First-principles data

compound & space group & system & theory & isomer shift against EuF3 (Eu) [mm/s] & quadrupole coupling (Eu) [mm/s] & field gradient Vzz (Eu) [×10²¹ V/m²] & field gradient's asymmetry (Eu) \\
\hline
EuSn$_2$Br$_6$ & R$\bar{3}$m & 151Eu Mössbauer spectroscopy & r²SCAN+rVV10 & -13.1 & 4.62 & 3.67 & 0.00 \\